DFT results

Compound & Symmetry & Method & DOS near E$_{F}$ (about ±0.4 eV) [states/eV per atom] \\
\hline
Y3Li4Ge4 & Immm & vdW-DF2 & 0.255 \\
ordered Ta$_{0.25}$Nb$_{0.75}$N & Pmm2 & rev-vdW-DF2 & 0.203 \\